Computed values

* β-trisilicon tetranitride (P6_3/m, No. 176), (H_i + H_i) complex, net spin 1 μB at charge -1 and 0 μB at charge -2, in a metastable form at charge -1: HISS (remark: one charge is never the lowest (negative U); the pair isn't bound at some charges; this method missed its lab check) transition level above valence band (-1/-2) 2.93 eV, transition level below conduction band (-1/-2) 3.69 eV
* α-quartz GeO2 (P3121), N on O's site next to N on O's site, in its lowest form at each charge: DFT (r2SCAN) (remark: not checked against measurements) transition level above valence band (+1/0) 2.32 eV, pressure coefficient of the transition level's height above the valence band (+1/0) 17 meV/GPa, pressure coefficient of the transition level's depth below the conduction band (+1/0) 25 meV/GPa